DFT results

Pt4V2O9 (space group C2/c, monoclinic), temperature: 300, grain: 20, mass of: Pt, mass: 58.7 by Boltzmann equation in r2SCAN+U, with Pt's mass set to 58.7 (remark: without scattering by spins) → mean lattice thermal conductivity at 300 K by the Boltzmann equation in r2SCAN+U, with one element's mass changed 6.39 W/(m K), lattice thermal conductivity in its best direction at 300 K by the Boltzmann equation in r2SCAN+U, with one element's mass changed 7.53 W/(m K), lattice thermal conductivity in its worst direction at 300 K by the Boltzmann equation in r2SCAN+U, with one element's mass changed 5.40 W/(m K), ratio of the best direction's lattice thermal conductivity to the worst's at 300 K by the Boltzmann equation in r2SCAN+U, with one element's mass changed 1.39, mean lattice thermal conductivity with one isotope of each element at 300 K by the Boltzmann equation in r2SCAN+U, with one element's mass changed 6.40 W/(m K), lattice thermal conductivity along a at 300 K by the Boltzmann equation in r2SCAN+U, with one element's mass changed 6.73 W/(m K)